Computed values

Task: estimate the r2SCAN meta-GGA result for americium oxychloride (space group P4/nmm) (+2.25% uniaxial strain along [110], other dimensions held) (remark: doubtful).
Answer: density of electronic states g(E) within roughly 0.2 eV on either side of the Fermi level 0.630 states/eV per atom and spin polarization near the Fermi level 100 %

Task: estimate the rMS-RPBEl result for cerium monosilicide (space group Pnma) (+1.6% uniaxial strain along [010]).
Answer: density of electronic states g(E) within roughly 0.2 eV on either side of the Fermi level 2.294 states/eV per atom, spin polarization near the Fermi level 56.37 % and maximum site-projected spin moment 0.737 Bohr magnetons

Task: estimate the LDA (VWN) result for NiPdCo2Fe4 (space group P4mm) (at 6 GPa).
Answer: density of electronic states g(E) within roughly 0.2 eV on either side of the Fermi level 1.014 states/eV per atom, spin polarization near the Fermi level -62.68 % and maximum site-projected spin moment 2.704 Bohr magnetons

Task: estimate the DFT-LDA result for MoAu5 (space group P-62m) (+2% biaxial strain in the (0001) plane).
Answer: density of electronic states g(E) within roughly 0.2 eV on either side of the Fermi level 0.722 states/eV per atom, spin polarization near the Fermi level 10.43 % and maximum site-projected spin moment 0.407 Bohr magnetons

Q: What does AM05 give for SnAu5Mg (space group P4/mmm)?
A: The density of electronic states g(E) within roughly 0.2 eV on either side of the Fermi level is 0.378 states/eV per atom.

Task: estimate the r2SCAN meta-GGA result for Ga2Ru3Ti5 (space group P3m1).
Answer: density of electronic states g(E) within roughly 0.2 eV on either side of the Fermi level 0.801 states/eV per atom

Task: estimate the HSE03+SOC result for W2MoCo2Si4 (space group P3m1).
Answer: density of electronic states g(E) within roughly 0.2 eV on either side of the Fermi level 0.243 states/eV per atom

Q: What does r2SCAN meta-GGA give for Ir3Mn2Cr (space group Amm2) (remark: doubtful: a missing or small moment may come from starting with too little spin, or none)?
A: The density of electronic states g(E) within roughly 0.2 eV on either side of the Fermi level is 0.816 states/eV per atom.

Q: What does DFT-LDA give for CuRh2Hf (space group P4/mmm)?
A: The density of electronic states g(E) within roughly 0.2 eV on either side of the Fermi level is 0.830 states/eV per atom and the average vF is 3.045 10⁵ m/s.

Q: What does GGA-PBEsol give for Cu2PtPdO4 (space group P2/m) (-3% uniaxial strain along [001])?
A: The density of electronic states g(E) within roughly 0.2 eV on either side of the Fermi level is 0.710 states/eV per atom and the uniaxial normal stress (compression negative) is -8.713 GPa.

Q: What does MS-PBEl give for Hg3AuSr2 (space group Imm2)?
A: The density of electronic states g(E) within roughly 0.2 eV on either side of the Fermi level is 0.615 states/eV per atom.

Task: estimate the WC result for Ni4PdCo2Mn (space group Pmmm).
Answer: density of electronic states g(E) within roughly 0.2 eV on either side of the Fermi level 1.449 states/eV per atom, spin polarization near the Fermi level -38.34 % and maximum site-projected spin moment 2.782 Bohr magnetons

Q: What does DFT-LDA give for HoAgO2 (space group R-3m) (remark: not the ground state)?
A: The density of electronic states g(E) within roughly 0.2 eV on either side of the Fermi level is 3.166 states/eV per atom, the average vF is 0.244 10⁵ m/s, the spin polarization near the Fermi level is -99.84 % and the maximum site-projected spin moment is 3.803 Bohr magnetons.

Task: estimate the HISS result for Hf4MgN5 (space group Immm).
Answer: density of electronic states g(E) within roughly 0.2 eV on either side of the Fermi level 0.168 states/eV per atom

Task: estimate the WC result for AlFe2V (space group P4/mmm).
Answer: density of electronic states g(E) within roughly 0.2 eV on either side of the Fermi level 0.483 states/eV per atom and average vF 1.864 10⁵ m/s

Q: What does WC give for CoGaAl (space group P42/mmc)?
A: The density of electronic states g(E) within roughly 0.2 eV on either side of the Fermi level is 0.506 states/eV per atom.